Q: What does r²SCAN give for the (10-10) surface of NaN3 (space group R-3m) (10.5 Å film)?
A: The valence band maximum below the vacuum level is 4.06 eV.

Q: What does DFT-LDA give for the (11-20) surface of LaIrZn (space group P-6m2) (8.6 Å film)?
A: The work function is 3.62 eV.

Task: estimate the MACE-MPA-0 (machine-learned potential) result for CeCuOTe (space group P4/nmm).
Answer: E_form -1.86 eV/atom

Experimentally, Ga0.75Al0.25As (alloy, F-43m) has a band gap of 1.81 eV (film, 300 K, direct, reflectivity).
Task: estimate the HSE result for Si on the Ga site (Si_{Ga}) (site 1 of 2) in AlGa3As4 (space group No. 115) (8.33% Si) (remark: doubtful: differences from other cells or methods may come from unequal k-meshes, smearings or other settings).
Answer: calculated widest gap in the density of states around EF 1.422 eV

Q: What does GGA-PBEsol give for a neutral Eu interstitial (Eu_{i}) in EuRbO2 (space group No. 166) (28-atom cell)?
A: The largest displacement of a host atom is 0.666 Å.

Task: estimate the MACE-MPA-0 (machine-learned potential) result for Pt6Co5Fe (space group No. 123).
Answer: bulk elastic modulus 232 GPa

Task: estimate the GGA-PBEsol result for Au on the Pt site (Au_{Pt}) in SnPtTi6 (space group No. 200) (1 in 4).
Answer: substitutional energy 0.89 eV

Task: estimate the GGA-PBEsol result for MnPd3Pt2 (space group C2) (remark: not the ground state).
Answer: mixing enthalpy with respect to C2/m MnPt5 and C2/m MnPd5 -28.12 meV per atom, Poisson's ratio (Hill) 0.350, polycrystalline P-wave velocity 4.610 km/s, polycrystalline transverse sound velocity 2.212 km/s and ΘD (elastic) 303.4 K